Ca<sub>2</sub>AgO<sub>2</sub>(AsO<sub>4</sub>) [No. 36]; r²SCAN; formation energy -1.94 eV/atom
Tl<sub>4</sub>OBr<sub>2</sub> [No. 11]; r2SCAN+rVV10; formation energy -0.82 eV/atom
Tl2SmP2S7 [C2/c]; r2SCAN+rVV10; formation energy -0.90 eV/atom
Cs<sub>2</sub>TlMnCl<sub>6</sub> [No. 225]; r2SCAN+U+rVV10; formation energy -1.74 eV/atom
NaTlCa<sub>2</sub>Cl<sub>8</sub> [No. 10]; r2SCAN+rVV10; formation energy -2.05 eV/atom
NaLaEuH<sub>6</sub> [No. 143]; r²SCAN; formation energy -0.59 eV/atom
HfNb<sub>2</sub>Ir [No. 216]; r²SCAN; formation energy -0.45 eV/atom
PdPt<sub>9</sub>Zn<sub>2</sub> [No. 123]; r²SCAN; formation energy -0.27 eV/atom
TlAg<sub>2</sub>CuF<sub>8</sub> [No. 82]; r²SCAN; formation energy -1.60 eV/atom
Na<sub>3</sub>VO<sub>2</sub>(HIO<sub>6</sub>)·5H<sub>2</sub>O [No. 2]; r2SCAN+rVV10; formation energy -1.34 eV/atom
Pd<sub>2</sub>Au<sub>5</sub>In<sub>4</sub> [No. 10]; r²SCAN; formation energy -0.27 eV/atom
CoPd<sub>6</sub>Ag [No. 123]; r²SCAN; formation energy -0.01 eV/atom
RbFeRu<sub>2</sub>O<sub>8</sub> [No. 12]; r2SCAN+U; formation energy -1.26 eV/atom
CeMo2SbO9 [C2/c]; r2SCAN+U; formation energy -2.31 eV/atom
Pd<sub>6</sub>Pt<sub>2</sub>Bi [No. 12]; r²SCAN; formation energy -0.10 eV/atom
Ce<sub>2</sub>FeIr<sub>3</sub>Si<sub>4</sub> [No. 115]; r²SCAN; formation energy -0.98 eV/atom
AgCuTiSe3 [P21/m]; r²SCAN; formation energy -0.69 eV/atom
Ti2PdN [Cmcm]; r²SCAN; formation energy -1.27 eV/atom
Y<sub>4</sub>MgCu<sub>5</sub> [No. 123]; r²SCAN; formation energy -0.17 eV/atom
Ta<sub>3</sub>W<sub>4</sub>Mo<sub>2</sub> [No. 164]; r²SCAN; formation energy -0.08 eV/atom
Cu<sub>2</sub>IrS<sub>4</sub> [No. 74]; r²SCAN; formation energy -0.33 eV/atom
Cs<sub>2</sub>CuU<sub>3</sub>O<sub>12</sub> [No. 166]; r²SCAN; formation energy -2.60 eV/atom
C<sub>20</sub>H<sub>30</sub>N<sub>8</sub>O<sub>8</sub> [No. 2]; r2SCAN+rVV10; formation energy -0.24 eV/atom
YNb<sub>2</sub>O<sub>6</sub> [No. 12]; r²SCAN; formation energy -3.14 eV/atom